Calculations on the Li interstitial complexed with a Mn dopant on a Ga site in wurtzite GaN (charge 0, spin 5/2, about Cs symmetry, nucleus: N with 1 Li at 1.94 Å, 3 Ga at 1.94 to 1.95 Å and 1 Mn at 2.15 Å, 2.15 Å from the atom with the most spin) with HSE yield an isotropic hyperfine parameter A_iso of ¹⁴N of 2.60 MHz, a dipolar hyperfine coupling T of ¹⁴N (A∥ = A_iso + 2T) of 0.39 MHz, a ¹⁴N quadrupole coupling constant e²qQ/h of -1.34 MHz, a quadrupole asymmetry parameter of 0.17, a N↑ − N↓ in the atom's Voronoi cell of 0.058 electrons and a PAW-sphere s spin population of the atom of 0.004 electrons. Calculations on a N vacancy complexed with a Zn dopant on an Al site in w-AlN (charge -1, spin 1/2, about Cs symmetry, nucleus: N with 4 Al at 1.88 to 1.90 Å, 3.72 Å from the atom with the most spin, mean of 2 alike) with HSE yield an isotropic hyperfine parameter A_iso of ¹⁴N of 12.5 MHz, a dipolar hyperfine coupling T of ¹⁴N (A∥ = A_iso + 2T) of 1.32 MHz, a ¹⁴N quadrupole coupling constant e²qQ/h of -0.20 MHz, a quadrupole asymmetry parameter of 0.85, a N↑ − N↓ in the atom's Voronoi cell of 0.030 electrons and a PAW-sphere s spin population of the atom of 0.004 electrons. Calculations on the H interstitial complexed with a Si dopant on a B site in hexagonal BN (at the measured lattice, charge +1, spin 1/2, about Cs symmetry, nucleus: N with 3 B at 1.45 to 1.46 Å, 2.84 Å from the atom with the most spin) with PBEsol on HSE06 geometries (remark: this charge is never the stable one) yield an isotropic hyperfine parameter A_iso of ¹⁴N of 15.9 MHz, a dipolar hyperfine coupling T of ¹⁴N (A∥ = A_iso + 2T) of 4.81 MHz, a ¹⁴N quadrupole coupling constant e²qQ/h of 0.43 MHz and a N↑ − N↓ in the atom's Voronoi cell of 0.099 electrons. With r2SCAN on HSE06 geometries, we obtain for a Mg dopant on a Si site complexed with a C dopant on a N site in β-Si₃N₄ (charge 0, spin 1/2, on the N site with 3 Si at a mean 1.73 Å, about C1 symmetry, nucleus: N with 3 Si at 1.71 to 1.72 Å, 2.56 Å from the atom with the most spin) (remark: in a test radical the isotropic part was over 25% off the all-electron value) an isotropic hyperfine parameter A_iso of ¹⁴N of 4.49 MHz and a dipolar hyperfine coupling T of ¹⁴N (A∥ = A_iso + 2T) of 2.82 MHz.